Computed values

With r²SCAN, we obtain for a Zn atom (bonded to 4 O; 3.75 Å from the defect) at an O vacancy holding one H (charge -1; as H on metal; the missing O was bonded to 1 In, 1 Ga and 1 Zn; nearest metals In at 1.7 Å, In at 2.0 Å, In at 2.3 Å, Zn at 2.3 Å and Zn at 3.7 Å) in a-In–Ga–Zn–O with cation ratio In:Ga:Zn = 5:1:6 (remark: such values missed their lab check; a learned potential made the glass; the structure isn't a minimum in HSE06; metals trap two of the electrons, and in HSE06 such forms are almost never as stable as charge +1) a quadrupole coupling C_Q of ⁶⁷Zn of -14.7 MHz and a field-gradient asymmetry η of 0.45.
With one-shot HSE06 on r2SCAN+rVV10 orbitals and geometries, we obtain for a free-standing α-PbO₂-type (Pbcn) TiO₂(100) slab with 8 cation layers (indexed on a 4.5 × 5.5 × 4.9 Å cell, bare) (remark: not checked against measurements) a surface energy (mean of both faces) of 1.28 J/m2.
Calculations on the reaction Al(N(CH3)2)(CH3)* → Al(CH3)* + N(CH3)2* on Mo(111) with rev-vdW-DF2 (remark: this method puts whole depositions too far uphill) yield a reaction energy (each species adsorbed separately) of 0.08 eV.
With r²SCAN, we obtain for the bcc tungsten (441)/(225) grain boundary (Σ3, asymmetric tilt about [11̄0]) (remark: this method missed its lab check) a grain boundary energy of 2.372 J/m² and an excess volume per area of 0.29 Å.
Calculations on gaseous HfCpMe2 (name: (cyclopentadienyl)dimethylhafnium) with ωB97X-D3(BJ) yield a zero-point energy of 4.125 eV.
With r2SCAN+rVV10//rev-vdW-DF2, we obtain for the reaction CH3C* + O* → CH2C* + OH* on Ni(111) (remark: the same calculation in rev-vdW-DF2 missed its lab check) an activation barrier from the separately adsorbed reactants of 1.22 eV.
Calculations on a Ga atom (bonded to 4 O at 1.80 to 1.86 Å) in amorphous InGaZnO4 (defect-free, quenched sample 1) with r2SCAN with semicore states (remark: such values missed their lab check; a learned potential made the glass) yield a quadrupole coupling C_Q of ⁷¹Ga of 13.2 MHz.
With r²SCAN, we obtain for the Σ3 (331̄)/(1 1 13) [11̄0] asymmetric tilt grain boundary in rhodium, fcc phase (remark: this method missed its lab check) a grain boundary energy of 1.105 J/m² and an excess volume per area of 0.20 Å.
Calculations on a Zn atom (bonded to 4 O at 1.91 to 2.08 Å) in amorphous In-Ga-Zn oxide (In:Ga:Zn = 4:2:3) (defect-free, quenched sample 4) with r2SCAN with semicore states (remark: such values missed their lab check; a learned potential made the glass) yield a quadrupole coupling C_Q of ⁶⁷Zn of -21.5 MHz.
Calculations on Y,Ti-codoped polar orthorhombic (Pca2_1) Hf₀.₅Zr₀.₅O₂ with Y on 12.5% and Ti on 6.25% of the cation sites and compensating vacancies on 3.12% of the O sites (stress-free, one quasi-random Hf13Zr13Y4Ti2O62 cell, lowest unconstrained path found for polarization reversal in 32 formula units) with HSE06 on r2SCAN+rVV10 geometries yield a theoretical band gap (at the transition state) of 4.74 eV.
Calculations on a N interstitial defect in β-gallium oxide (charge +1, spin 1, about Cs symmetry, nucleus: Ga with 5 O at 1.91 to 2.09 Å and 1 N at 2.04 Å, 2.04 Å from the atom with the most spin, mean of 2 alike) with r2SCAN on HSE06 geometries yield a net spin on the atom (in its Voronoi cell) of 0.036 electrons.
Calculations on gaseous cyclo[CH(CH3)CH2CH2CH2CH2CH2] (10 Pa in 100 Pa of N2) with unimolecular rate theory on ωB97M(2)//PBE0-D3(BJ) (remark: the same calculation in ωB97M-V missed its lab check on main-group rates; faster routes may be missing) yield a log10 of an upper bound on the total one-step unimolecular decomposition rate in s⁻¹ (100 °C) of -33.8, a log10 of an upper bound on the total one-step unimolecular decomposition rate in s⁻¹ (200 °C) of -22.5, a log10 of an upper bound on the total one-step unimolecular decomposition rate in s⁻¹ (300 °C) of -15.2, a log10 of an upper bound on the total one-step unimolecular decomposition rate in s⁻¹ (400 °C) of -10.0 and a temperature at which an upper bound on the total one-step unimolecular decomposition rate reaches 0.01 s⁻¹ of 655 °C.